DFT results

formula & space group & case & method & result \\
\hline
Al$_{9}$Ir$_{2}$ & P2$_{1}$/c, monoclinic & - & DFT (r2SCAN) & field gradient Vzz (Ir) 5.63 ×10²¹ V/m²; field gradient's asymmetry (Ir) 0.71; quadrupole coupling size (Ir) 111 MHz; highest NQR line (Ir) 60.0 MHz \\
La6RhIrPt2 & R3 & - & DFT (r2SCAN) & field gradient Vzz (Ir) -2.19 ×10²¹ V/m²; field gradient's asymmetry (Ir) 0.00; quadrupole coupling size (Ir) 43.3 MHz; highest NQR line (Ir) 21.6 MHz \\
AuRb$_{6}$Br$_{2}$Cl$_{3}$ & C2/m, monoclinic & - & r²SCAN+rVV10 & field gradient Vzz (Au) 1.60 ×10²¹ V/m²; field gradient's asymmetry (Au) 0.23; quadrupole coupling size (Au) 21.1 MHz; highest NQR line (Au) 10.6 MHz \\
AuBa$_{2}$P$_{3}$ & Fmmm, orthorhombic & - & r²SCAN+rVV10 & field gradient Vzz (Au) -40.3 ×10²¹ V/m²; field gradient's asymmetry (Au) 0.80; quadrupole coupling size (Au) 532 MHz; highest NQR line (Au) 293 MHz \\
PtNi$_{2}$Co & I4/mmm, tetragonal & - & DFT (r2SCAN) & field gradient Vzz (Co) 0.56 ×10²¹ V/m²; quadrupole coupling size (Co) 5.70 MHz; highest NQR line (Co) 1.22 MHz \\
AuMoHf$_{2}$ & P4/mmm, tetragonal & - & DFT (r2SCAN) & field gradient Vzz (Au) -24.9 ×10²¹ V/m²; field gradient's asymmetry (Au) 0.00; quadrupole coupling size (Au) 330 MHz; highest NQR line (Au) 165 MHz \\
AuBO$_{3}$ & P2$_{1}$/c, monoclinic & - & r²SCAN+rVV10 & field gradient Vzz (Au) -12.3 ×10²¹ V/m²; field gradient's asymmetry (Au) 0.68; quadrupole coupling size (Au) 163 MHz; highest NQR line (Au) 87.3 MHz; field gradient Vzz (B) 2.63 ×10²¹ V/m² \\
Mg4AuIn2 & I4/mmm & - & DFT (r2SCAN) & field gradient Vzz (Au) 14.5 ×10²¹ V/m²; field gradient's asymmetry (Au) 0.00 \\
Y2Ni3IrGa4 & P-4m2 & - & DFT (r2SCAN) & field gradient Vzz (Ir) 6.43 ×10²¹ V/m²; field gradient's asymmetry (Ir) 0.00; quadrupole coupling size (Ir) 127 MHz; highest NQR line (Ir) 63.4 MHz \\
IrTlRbF$_{6}$ & P$\bar{3}$1c, trigonal & - & DFT (r2SCAN) & field gradient Vzz (Tl) 10.1 ×10²¹ V/m² \\
Al$_{2}$Ir$_{6}$B & Fm$\bar{3}$m, cubic & - & DFT (r2SCAN) & field gradient Vzz (Ir) -14.1 ×10²¹ V/m²; field gradient's asymmetry (Ir) 0.00; quadrupole coupling size (Ir) 279 MHz; highest NQR line (Ir) 140 MHz \\
SnFeCu$_{2}$S$_{4}$ & P$\bar{4}$2m, tetragonal & Mössbauer signal from 119Sn nuclei & DFT (r2SCAN) & field gradient Vzz (Sn) 1.34 ×10²¹ V/m² \\
AuRhY$_{3}$ & P$\bar{1}$, triclinic & - & DFT (r2SCAN) & field gradient Vzz (Au) -6.59 ×10²¹ V/m²; field gradient's asymmetry (Au) 0.69; quadrupole coupling size (Au) 87.1 MHz; highest NQR line (Au) 46.9 MHz \\
PtTi & Cmcm, orthorhombic & - & DFT (r2SCAN) & field gradient Vzz (Pt) 22.7 ×10²¹ V/m²; field gradient's asymmetry (Pt) 0.25 \\
SrIr4P3 & P4/mmm & - & DFT (r2SCAN) & field gradient Vzz (Ir) -7.40 ×10²¹ V/m²; field gradient's asymmetry (Ir) 0.56 \\
PtSc$_{4}$ & I4/m, tetragonal & - & DFT (r2SCAN) & field gradient Vzz (Sc) 2.09 ×10²¹ V/m²; field gradient's asymmetry (Sc) 0.22; quadrupole coupling size (Sc) 11.1 MHz; highest NQR line (Sc) 2.37 MHz; field gradient Vzz (Pt) 11.6 ×10²¹ V/m²; field gradient's asymmetry (Pt) 0.00 \\